r2SCAN meta-GGA gives Na2CdCl2Br2 (I4/mmm) a lowest zone-center optical phonon frequency (negative if imaginary) of -79.37 cm⁻¹, an average electronic part of the relative permittivity of 2.884, a long-wavelength index of refraction (isotropic average) of 1.698 and a signed birefringence (nε − nω) of 0.016.
PET-OMAD-S (machine-learned potential) predicts that ZrHf3CN3 (Amm2) has a lowest zone-center optical phonon frequency (negative if imaginary) of 119.0 cm⁻¹.